Simulation summary

Formula; Symmetry; Method; Remark; Result
VMoPtNi; Pmmm; SCAN; -; "density of states within about 0.2 eV of the Fermi energy 0.810 states/eV per atom; mean carrier speed at the Fermi energy 3.319 10⁵ m/s"
YZr2Cu; P4mm; MACE-MPA-0 (machine-learned potential); without LO-TO splitting; highest phonon wavenumber at q = 0 (without LO–TO splitting) 166 cm-1
ScGeS; P4/nmm; r²SCAN; -; bulk elastic modulus 93 GPa
Al2B3N4As; Imm2; PBEsol; -; Debye temperature from elastic constants 998.9 K
ZnIn2SnO6; R3; PBEsol; -; "directional harmonic mean hole mass ⟨1/mh*⟩⁻¹ 1.940 m0; modulus of rigidity (Hill average) 57.44 GPa; Hill Young's modulus EH 153.8 GPa; c11 277.4 GPa; c12 146.7 GPa"
KMgAuSe2; P2/c; HSE06; -; theoretical band-gap energy 3.02 eV
YInS3; Pnma; r2SCAN+SOC; -; mean atomic volume 22.1 Å³/atom
H-lanthanum borate; -; PET-OMAD-S (machine-learned potential); -; "modulus of rigidity (Hill average) 33.57 GPa; Hill Young's modulus EH 89.33 GPa; Poisson's ratio (Hill) 0.331; polycrystalline longitudinal sound velocity 5.172 km/s; isotropic aggregate VS 2.601 km/s; Debye temperature from elastic constants 367.1 K"
La2Fe2Al2C; C2/m; OFR2; -; mean atomic volume 18.5 Å³/atom
MnIn4; Im-3m; MVS; -; "density of states within about 0.4 eV of the Fermi energy 0.368 states/eV per atom; maximum local spin moment 3.055 μB"
BaPd2Ga; R-3m; PBEsol; -; ΔEf -0.67 eV/atom
ZrTi2AgIn2; I4/mmm; r2SCAN+SOC; -; density of states within about 0.4 eV of the Fermi energy 0.866 states/eV per atom